First-principles data

Hg4MgS5 [R-3m]
functional: HISS
calculated band gap: 0.00 eV

BiTeH [P-1]
functional: rVV10
remark: without LO-TO splitting
maximum zone-center phonon frequency (no LO-TO splitting): 4214 cm-1

Ag2CdSiSeTe3 [Cm], -1.2% biaxial strain in the (100) plane
functional: HSE06
mean atomic volume: 29.8 A^3/atom

AgTi6Te2 [P-62m]
functional: PET-OMAD-S (machine-learned potential)
lowest zone-centre optic mode frequency (negative when imaginary): 88.03 cm-1

AlCuNiTi [F-43m], -0.5% biaxial strain in the (001) plane
functional: vdW-DF-C09
calculated band gap: 0.00 eV

Pd5CuTi2 [I4/mmm]
functional: PBEsol+SOC
calculated band gap: 0.00 eV

Sc5Co4Cu [P4/mmm]
functional: r2SCAN
remark: doubtful: the cells may be in different spin or electronic states, so their differences needn't come from the stated change
mean atomic volume: 15.3 A^3/atom

Ni2PtPdGe2 [P4mm]
functional: PBEsol
remark: without LO-TO splitting
maximum zone-center phonon frequency (no LO-TO splitting): 291 cm-1